At the transition-state theory on rev-vdW-DF2//r2SCAN+rVV10 level, the reaction N-H* + ZrCl4 → N-ZrCl3* + HCl (first ligand exchange) on low-cristobalite SiO<sub>2</sub>(101) carrying 4.9 NH<sub>2</sub> per 100 Å² (in-plane supercell area of 1.63 nm²) (remark: r2SCAN+rVV10 missed its lab check on barriers; the products lie above the transition state; the surface is metastable, as it has a lower form) shows a log10 of the reaction rate per free site (s⁻¹) from the gas phase at 1 Torr and 400 °C of 3.6, a log10(k<sub>f</sub>/s⁻¹) at 100 °C starting from the adsorbed pre-reaction complex of -0.6, a log10(k<sub>f</sub>/s⁻¹) at 200 °C starting from the adsorbed pre-reaction complex of 2.1, a log10(k<sub>f</sub>/s⁻¹) at 300 °C starting from the adsorbed pre-reaction complex of 3.8 and a log10(k<sub>f</sub>/s⁻¹) at 400 °C starting from the adsorbed pre-reaction complex of 5.0. According to transition-state theory on r2SCAN+rVV10, the etch step (*Si)2(*SiH)Si(NH2) + HF(g) → (*Si)2(*SiH)SiF + NH3(g) (HF replacing NH2) on NH<sub>2</sub>/H-terminated Si(100)-(2×1) (one of each per dimer, all NH<sub>2</sub> on one side of the row) (simulation cell of 1.18 nm²) (remark: this method missed its lab check on barriers) has a log10 of the reaction rate per free site in s⁻¹ from the gas phase at 1 Torr and 600 °C of 3.9, a log₁₀[k(25 °C)/s⁻¹] for reaction from the adsorbed complex of 5.0, a log₁₀[k(250 °C)/s⁻¹] for reaction from the adsorbed complex of 8.2 and a log₁₀[k(600 °C)/s⁻¹] for reaction from the adsorbed complex of 9.9.